WC gives the (100) AlGaAsSb surface [No. 25] (thickness t = 18.8 Å) an electron affinity of 3.98 eV.

mTASK gives the (010) surface of BeZnTe2 [Pmc21] (7.1 Å film) an electron affinity of 2.12 eV.

Experiment gives SnO2 (P42/mnm) an electron affinity of 4.8 eV. HSE06 predicts that the (110) scrutinyite-type SnO$_{2}$ surface (thickness t = 7.3 Å) has an electron affinity of 5.30 eV.

r²SCAN gives the (001) UPO$_{4}$Cl surface [No. 63] (thickness t = 7.0 Å) an electron affinity of 4.53 eV.

r²SCAN predicts that the (001) surface of CdSnGe2O6 [C2/c] (7.9 Å film) has an electron affinity of 3.77 eV.

GGA-PBEsol predicts that the (010) surface of Sn3GeO8 [Immm] (9.9 Å film) has an electron affinity of 6.77 eV.

HSE06 gives the (010) TiRb$_{2}$F$_{5}$ surface [No. 71] (thickness t = 9.5 Å) (remark: doubtful) an electron affinity of 3.12 eV.

r²SCAN predicts that the (010) facet of BaCaC2O6 [P21/m] (slab thickness = 10.4 Å) has an electron affinity of 1.55 eV.

r2SCAN+rVV10 gives a nanosheet of rhombohedral CrCl$_{3}$ (1-layer-thick film) an electron affinity of 4.89 eV.

LDA gives a nanosheet of Ge$_{4}$SSe$_{3}$ [No. 36] (2 monolayers) (remark: doubtful) an electron affinity of 3.87 eV.

HSE06 gives the (100) surface of KNOF2 [Pnma] (10.3 Å film) an electron affinity of 2.98 eV.

LDA gives a (110)-oriented film of GaInAs$_{2}$ (~8 Å thick, outermost As replaced by Sb) an electron affinity of 3.99 eV.

LDA+U gives a neutral Mg-on-Sn antisite (site 3 of 4) in a sheet of ZnSn$_{4}$MgO$_{6}$ (36 atoms per supercell) (remark: doubtful) an electron affinity of 2.97 eV.

GGA-PBEsol gives the (001) MoSrO$_{4}$ surface [No. 14] (thickness t = 10.5 Å) (remark: doubtful: the cell isn't fully relaxed) an electron affinity of 3.35 eV.

WC gives the (100) BeNaP surface [No. 129] (thickness t = 9.4 Å) an electron affinity of 2.46 eV.

HSE12 predicts that the (100) Zn$_{2}$HgTe$_{3}$ surface [No. 119] (thickness t = 6.6 Å) has an electron affinity of 3.42 eV.